Computed values

When the point defect H(i) in IGZO (#160) (modeled as ordered, charge state q = +1) is calculated with PBEsol (remark: its small supercell probably lowers the symmetry), the distance between H and its nearest O neighbour is 0.99 Å, the interatomic distance r(H–O) to the 2nd through 3rd closest O atoms is 2.16 Å, the radial distance R of the 2 nearest Zn atoms from H is 2.21 Å, the distance between H and its 3rd closest Zn neighbor is 2.26 Å, the separation between hydrogen and its 4th closest neighboring oxygen atom is 2.27 Å and the distance between H and its nearest In neighbour is 2.36 Å.